DFT results

Q: What does DFT (PBEsol) give for Fe₂Si in No. 164 ((0001) in-plane biaxial strain of -1%)?
A: The net magnetization is 0.7 μ_B/atom.

Task: estimate the WC result for NiPtCo₄Fe₄ in No. 38 (under 15 GPa).
Answer: net magnetization 1.5 μ_B/atom

Task: estimate the DFT (PBEsol) result for RhAgP2O8 in C2/m (+3% biaxial strain in the (001) plane).
Answer: net magnetization 0.0 μ_B/atom

Task: estimate the HSE06 hybrid DFT result for Na2IrF6 in P-31m (at 15 GPa).
Answer: net magnetization 0.1 μ_B/atom

Q: What does DFT (PBEsol) give for Ag₂Au₆Mn in No. 12 ((100) in-plane biaxial strain of +2.4%)?
A: The net magnetization is 0.5 μ_B/atom.

Task: estimate the AM05 result for LaMnGe in Pmmn (spins 90° spiral).
Answer: net magnetization 0.0 μ_B/atom

Task: estimate the r2SCAN+rVV10 result for PdCo₃Fe in No. 11.
Answer: net magnetization 1.8 μ_B/atom

Q: What does optB86b-vdW give for Co8BC3 in C2/m (spins ferromagnetic) (remark: doubtful)?
A: The net magnetization is 0.0 μ_B/atom.

Q: What does DFT-LDA give for RhMnAs in No. 189 (up-up-down spin configuration)?
A: The net magnetization is 0.3 μ_B/atom.

Q: What does DFT (PBEsol) give for RhFeO₄ in No. 109?
A: The net magnetization is 0.0 μ_B/atom.

Task: estimate the HSE06 hybrid DFT result for Ti4CoAg8Al3 in P4/mmm (at 8 GPa).
Answer: net magnetization 0.4 μ_B/atom

Task: estimate the vdW-DF result for CoSr₂B₂O₆ in No. 12 ((001) in-plane biaxial strain of +3%).
Answer: net magnetization 0.3 μ_B/atom

Q: What does BLYP give for AlCu₃Ti₂ in No. 65?
A: The net magnetization is 0.2 μ_B/atom.

Q: What does BEEF-vdW give for paramontroseite VO₂ in No. 62?
A: The net magnetization is 0.3 μ_B/atom.

Task: estimate the HSEsol result for IrCo2PdGa4 in C2/m (C2/m order).
Answer: net magnetization 0.4 μ_B/atom

Task: estimate the DFT (PBEsol) result for Mn₂O₃ in No. 148 ((0001) in-plane biaxial strain of -3%).
Answer: net magnetization 1.3 μ_B/atom